Formula, Space group, Functional, Result, experiment
KFeSe₂, "C2/c, monoclinic", r²SCAN+rVV10, mass per unit volume 3.88 g/cc; energy relative to the most stable decomposition products -53 meV/atom; cohesion energy 3.72 eV/atom, -
CsY(SeO₃)₂, "P6₃mc, hexagonal", DFT (PBE), mass per unit volume 3.57 g/cc; energy relative to the most stable decomposition products 18 meV/atom; cohesion energy 4.66 eV/atom, -
elpasolite Cs2NaScF6, Fm-3m, r²SCAN+rVV10, mass per unit volume 4.44 g/cc; energy relative to the most stable decomposition products -40 meV/atom; cohesion energy 4.86 eV/atom, -
LiNdAs₂, "P4/nmm, tetragonal", DFT (PBE), mass per unit volume 5.92 g/cc; energy relative to the most stable decomposition products -2 meV/atom; density of states at the Fermi level 0.21 per eV per atom, -
SiSBr₂, "P2₁/c, monoclinic", r²SCAN+D4, mass per unit volume 3.01 g/cc; energy relative to the most stable decomposition products 7 meV/atom, "SiSBr2 (phase not stated): density = 2.945 g/cm³ (orthorhombic, X-ray density)"
YBiCl₆, "P3̄, trigonal", r²SCAN+D4, mass per unit volume 4.32 g/cc; energy relative to the most stable decomposition products 9 meV/atom, -
Li2CrO2, Immm, r²SCAN+rVV10, mass per unit volume 3.29 g/cc; cohesion energy 4.58 eV/atom, -
rhombohedral cuprous ferrite, -, DFT (r2SCAN), mass per unit volume 5.55 g/cc; energy relative to the most stable decomposition products 32 meV/atom; cohesion energy 4.78 eV/atom, "density = 5.41 g/cm³ (delafossite, natural mineral)"
HfSiS₃, "P2₁/m, monoclinic", r²SCAN+rVV10, mass per unit volume 4.76 g/cc; energy relative to the most stable decomposition products 123 meV/atom; cohesion energy 5.33 eV/atom; density of states at the Fermi level 0.16 per eV per atom, -
W₄Co₄B₃, "Pm, monoclinic", DFT (PBE), mass per unit volume 13.73 g/cc; energy relative to the most stable decomposition products 138 meV/atom; cohesion energy 6.81 eV/atom; density of states at the Fermi level 0.77 per eV per atom, -
NaCuCoS₂, "P3m1, trigonal", DFT (r2SCAN), mass per unit volume 4.05 g/cc; energy relative to the most stable decomposition products 5 meV/atom; cohesion energy 3.81 eV/atom; density of states at the Fermi level 0.13 per eV per atom, -
scandium iodate, "R3̄, rhombohedral", r²SCAN+rVV10, mass per unit volume 4.99 g/cc; energy relative to the most stable decomposition products -79 meV/atom; cohesion energy 3.70 eV/atom, -
Mg₃VO₄, "P2/c, monoclinic", DFT (r2SCAN), mass per unit volume 4.13 g/cc; energy relative to the most stable decomposition products 13 meV/atom; cohesion energy 5.43 eV/atom, -
Ni7O8, P-3m1, r²SCAN+U, mass per unit volume 6.31 g/cc; energy relative to the most stable decomposition products 53 meV/atom; density of states at the Fermi level 0.25 per eV per atom, -
monoclinic AlNbO4, C2/m, r²SCAN+rVV10, mass per unit volume 4.35 g/cc; cohesion energy 6.78 eV/atom, -
Tl₃Fe₂Br₂Cl₇, "C2/m, monoclinic", r²SCAN+U+rVV10, mass per unit volume 5.28 g/cc, -
Li3MnCl6, C2, r²SCAN+U, mass per unit volume 2.34 g/cc, -
ScHf₂V₃Al₃, "R3̄m, rhombohedral", DFT (r2SCAN), mass per unit volume 6.77 g/cc; cohesion energy 4.89 eV/atom; density of states at the Fermi level 0.74 per eV per atom, -
KLiCa₂F₆, "Pmc2₁, orthorhombic", DFT (r2SCAN), mass per unit volume 2.38 g/cc; cohesion energy 4.87 eV/atom, -
La₂CrMoO₆, "P2₁/c, monoclinic", DFT (r2SCAN), mass per unit volume 6.93 g/cc; energy relative to the most stable decomposition products 47 meV/atom; cohesion energy 6.39 eV/atom, -
Rb₃Ag₃F₁₃, "P1, triclinic", DFT (r2SCAN), mass per unit volume 4.05 g/cc; energy relative to the most stable decomposition products 45 meV/atom; cohesion energy 2.96 eV/atom, -
MnFeO₃(OH), "P2₁, monoclinic", r²SCAN+U, mass per unit volume 4.80 g/cc, -
lithium perrhenate, "P6₃mc, hexagonal", DFT (PBE), mass per unit volume 2.76 g/cc; energy relative to the most stable decomposition products -193 meV/atom; cohesion energy 5.59 eV/atom, LiReO4 (phase not stated): density = 4.61 g/cm³
Sr₃(BO₃)P, "P6₃/mmc, hexagonal", DFT (r2SCAN), mass per unit volume 3.83 g/cc; energy relative to the most stable decomposition products -44 meV/atom; cohesion energy 5.51 eV/atom, -